Simulation summary

HSE06 gives substitutional Zr on the Al site complexed with substitutional Hf on the Al site in aluminum nitride (charge -1, spin 1/2, about Cs symmetry, nucleus: N with 3 Al at 1.87 to 1.88 Å, 1 Hf at 2.14 Å and 1 Zr at 2.67 Å, 2.67 Å from the atom with the most spin) an isotropic ¹⁴N hfcc of 0.88 MHz, an axial part b of the ¹⁴N hyperfine interaction (A∥ = a_iso + 2b) of 1.64 MHz, a quadrupolar coupling constant CQ for nitrogen-14 of -1.06 MHz, an EFG asymmetry (Vxx − Vyy)/Vzz of 0.74, a spin-up minus spin-down electron count in the atom's Voronoi cell of 0.053 electrons and a site-projected net spin of s character (PAW sphere) of 0.001 electrons.